First-principles data

At the r²SCAN+rVV10 level, a substrate-free Hf0.5Zr0.5O2 film 12 cation layers thick, cut parallel to the (201) plane of the antipolar Pbca crystal (indexed on a 10.0 × 5.2 × 5.1 Å cell, Hf and Zr in alternate planes, bare) (remark: not checked against measurements) shows a mean bond length of surface oxygen with 2 cation neighbours of 2.05 angstrom, a mean net Bader charge of surface O coordinated to 2 metal atoms of -1.33 e, a mean bond length of surface oxygen with 3 cation neighbours of 2.13 angstrom and a mean net Bader charge of surface O coordinated to 3 metal atoms of -1.31 e.
According to r²SCAN+rVV10, a 5-cation-layer (10-10) free-standing slab of La2O3 in the hexagonal P-3m1 phase (indexed on a 3.9 × 3.9 × 6.1 Å cell, bare) (remark: not checked against measurements) has an average bond length of 2-fold coordinated O at the surface with the lower vacuum level of 2.22 angstrom, a mean Bader charge on O atoms coordinated by 2 cations on the lower-vacuum-level face of -1.35 e, an average bond length of 4-fold coordinated O at the surface with the lower vacuum level of 2.47 angstrom and a mean Bader charge on O atoms coordinated by 4 cations on the lower-vacuum-level face of -1.39 e.